First-principles data

At the PBE0-D3(BJ) level, the gas-phase reaction GaHI2 → GaHI + I shows a length of the Ga-I bond to the dissociating ligand before dissociation of 2.469 angstrom, a total bond order to the leaving ligand (Wiberg-Mayer analysis) of 1.14, a k$_{rel}$ (relaxed force constant) of the bond undergoing dissociation of 170 N/m, a Bader charge of the leaving ligand in the reactant of -0.41 e and an electronic dissociation energy to unrelaxed fragments of 328 kJ/mol.